Computed values

Calculations on the etch step (*N)3SiF + Cl(g) → (*N)2SiClF + *N• (Cl• breaking the Si-N back bond, from the Si side) on amorphous Si3N4 surface with 4.3 F/nm² and 4.3 NH/nm² (pre-reaction Si–F 1.58 Å, Si–N 1.73/1.77/1.80 Å at the reacting Si, 1.80 Å bond cleaved, 1.16 nm² in-plane cell) with r²SCAN+rVV10 (remark: its edge-sharing tetrahedra may be unusually reactive; one patch of a glass that a learned potential made; one site of one small amorphous model; the surface is metastable, as it has a lower form) yield a length of the new Si-Cl bond in the product of 2.04 Å. With rev-vdW-DF2, we obtain for P(CH3)3 adsorbed on Al/Cu-terminated η2-CuAl(001) (axes b < c < a) a shortest bond from adsorbate P to surface Al of 2.44 Å and a C-P bond length within the adsorbate of 1.83 Å.